First-principles data

Within r2SCAN meta-GGA, Na2SrV2O7 (R32) is found to have an average QTAIM charge of Na of 0.90 e, an average QTAIM charge of Sr of 1.69 e, an average QTAIM charge of V of 2.25 e and an average QTAIM charge of O of -1.14 e. Nb6NiSn2 (P-62m) was studied in r2SCAN meta-GGA, where its density of states at the Fermi energy equals 0.59 per eV per atom. orthorhombic Sr3Pd2Ga3 (Cmcm) was studied in r2SCAN meta-GGA, where its bandwidth of hyperbolic dispersion equals 0.00 eV and its mean imaginary part of the interband dielectric function from 800 to 2500 nm equals 40. orthorhombic Sr2NiIr2 (Immm) was studied in r2SCAN meta-GGA, where its reflectivity (450 nm) equals 47 %, its reflectivity (550 nm) equals 47 %, its reflectivity (633 nm) equals 51 % and its reflectivity (650 nm) equals 52 %. orthorhombic Cs2AgZn(SCN)5 (Pmn21) was studied in r²SCAN with spin–orbit coupling, where its valence-band spin splitting equals 1 meV and its conduction-band spin splitting equals 0.00 meV. Within HSE06 hybrid DFT, triclinic C18H24I2 (P-1) is found to have a calculated band gap of 4.3 eV. Within r²SCAN+rVV10, monoclinic YZrTe3 (C2/m) is found to have a plasma energy of 2.82 eV, an rms band velocity at the Fermi level of 4.36 ×10⁵ m/s, a resistivity–mean free path product (ρλ) of 27.9 ×10⁻¹⁶ Ω m², a lowest Drude plasma frequency of 2.11 eV, a maximum plasma frequency of 3.19 eV and a ρ0λ along the best axis of 21.3 ×10⁻¹⁶ Ω m². Within r2SCAN meta-GGA, V4Cr2Ga3C3 (C2/c) is found to have an EFG Vzz (Cr) of 0.48 ×10²¹ V/m², a η of the EFG at Cr of 0.87, a modulus of the chromium nuclear quadrupole coupling e²Qq/h of 1.76 MHz and a position of the highest-frequency peak in the chromium NQR spectrum of 0.985 MHz. Within r²SCAN shifted to the HSE06 gap, monoclinic Ag2PbGaF8 (P2/m) is found to have a refractive index nb at 589 nm of 1.05, a n (λ = 589 nm, E at 18° to a) of 1.66 and a refractive index at 24° from [001] at a wavelength of 589 nm of 1.80. rhombohedral Sc4CoRh2Au (R-3m) was studied in r2SCAN meta-GGA, where its Sc 3d partial density of states at the Fermi level per eV per Sc atom equals 0.47, its Co 3d partial density of states at the Fermi level per eV per Co atom equals 0.35, its Rh 4d partial density of states at the Fermi level per eV per Rh atom equals 0.42 and its Au 5d partial density of states at the Fermi level per eV per Au atom equals 0.13. orthorhombic barium disulfide (BaS2) (Immm) was studied in r²SCAN+rVV10 shifted to the HSE06 gap, where its RI (long-wavelength limit) equals 2.11, its ion-clamped dielectric constant equals 4.43, its refractive index at 589 nm equals 2.20, its double refraction at long wavelengths equals 0.320, its refractive-index anisotropy at 589 nm equals 0.355 and its direct absorption onset at α = 1 μm⁻¹ equals 2.48 eV. Within r²SCAN+rVV10, monoclinic ordered PdSe1.5S0.5 (C2/m) is found to have an elastic tensor component C11 of 82.2 GPa, an elastic tensor component C12 of 31.5 GPa, an elastic tensor component C13 of 52.8 GPa, an elastic tensor component C22 of 156 GPa, an elastic tensor component C23 of 65.5 GPa and an elastic tensor component C33 of 98.5 GPa. Within r2SCAN meta-GGA, orthorhombic Hf3TaN2 (Cmcm) is found to have a density of states at the Fermi level with spin-orbit coupling of 0.34 per eV per atom and an E_coh with spin-orbit coupling of 7.10 eV per atom. tetragonal Ca2Mg5As3N2 (I4/mmm) was studied in r2SCAN meta-GGA, where its average volume of calcium atoms by Bader partitioning equals 13.8 Å³, its average volume of magnesium atoms by Bader partitioning equals 5.6 Å³, its average volume of arsenic atoms by Bader partitioning equals 38.7 Å³ and its average volume of nitrogen atoms by Bader partitioning equals 19.1 Å³. Within r²SCAN+rVV10, RbTlCaBr4 (I4mm) is found to have an average volume of rubidium atoms by Bader partitioning of 30.6 Å³, an average volume of thallium atoms by Bader partitioning of 36.7 Å³, an average volume of calcium atoms by Bader partitioning of 12.8 Å³ and an average volume of bromine atoms by Bader partitioning of 42.4 Å³. Within r2SCAN meta-GGA, cubic Fe2WAl (Fm-3m) is found to have a reflection dip wavelength λ_dip of 510 nm and a minimum reflectance of the dip of 52 %.